DFT results

| formula | case | functional | remark | net Al GPC at 200 °C [atoms/nm²] | net Ti GPC at 200 °C [atoms/nm²] | net Al GPC at 400 °C [atoms/nm²] | net Ti GPC at 400 °C [atoms/nm²] |
|---|---|---|---|---|---|---|---|
| thermal ALD of Al3Ti on Al-terminated Al3Ti(110) from TiCpCl3, then Al(CH3CH(CH2)CH3)3 | doses: 10 Pa for 2 s then 100 Pa for 10 s, with 5 s purges | a mean-field microkinetic model on rev-vdW-DF2 (worse than guessing on published processes) | this model missed its lab check; the model has no sink for the precursor's carbon, so any that stays limits growth; no growth of Al3Ti, with solid C favoured; that may be false, as this functional puts deposition too far uphill; the co-reactant alone keeps depositing its own metal | 0.00 | 0.00 | 0.00 | 0.00 |